Simulation summary

LiGdZn₂N₁₆H₃₂Cl₈ (space group P2/m, #10)
functional: r²SCAN+rVV10
E_f: -0.6 eV/atom